DFT results

According to WC, a (0 0 1)-oriented surface of α-cristobalite-like carbon dioxide (P4₁2₁2, tetragonal) (4.2 Å film) has an E_surf of -0.3 J m⁻².
At the PBEsol level, a (1 0 0)-oriented surface of LiCuO (I4/mmm, tetragonal) (8.5 Å film) (remark: doubtful: it includes the strain energy of another functional's geometry) shows an E_surf of 2.5 J m⁻².
At the RPBE level, a (1 0 0)-oriented surface of SnSiO₄ (P-42₁m, tetragonal) (9.1 Å film) (remark: doubtful: it includes the strain energy of another functional's geometry) shows an E_surf of 0.6 J m⁻².
At the PBE level, a (11-20)-oriented surface of Al₂CS (R3m, rhombohedral) (13.8 Å film) shows an E_surf of 1.1 J m⁻².
According to SevenNet-0 (machine-learned potential), the (100) surface of WGe2 (I4/mmm) (14.9 Å film) has an E_surf of 1.1 J m⁻².
At the SevenNet-l3i5 (machine-learned potential) level, the (010) surface of Pb4SnSe5 (R-3m) (6.4 Å film) shows an E_surf of 0.4 J m⁻².
At the PET-OMAD-S (machine-learned potential) level, the (010) surface of Cu2SnS3 (Cc) (17.1 Å film) shows an E_surf of 0.4 J m⁻².
According to vdW-DF-C09, a (11-20)-oriented surface of SnGeSeTe (R3m, rhombohedral) (19.1 Å film) (remark: doubtful: it includes the strain energy of another functional's geometry) has an E_surf of 0.6 J m⁻².